Computed values

Fr₂BeOs(CN)₆ in #225 was studied in r²SCAN+rVV10, where its net moment equals 0.00 μB per atom.